We ran r2SCAN ΔSCF on r2SCAN+rVV10 geometries on a surface Al atom (bonded to 2 O and F, and to Cl of the adsorbate; 1.6 Å below the adsorbate-free surface's top heavy atom) beside reacted BCl3 (split into BCl2 (on O) and Cl (on Al)) on amorphous Al2O3 with 7.2 F per nm² (coverage 0.90 per nm²) (remark: its lab check passed, but had no case like this; one small patch, and a learned potential made the glass; the surface is metastable, as it has a lower form; its calibration, in a metal, may not carry over; other products may be lower) and found that its Al 2p3/2 XPS peak position on a binding-energy scale zeroed at the adsorbate-free surface's vacuum level and calibrated with one measured line is 81.38 eV.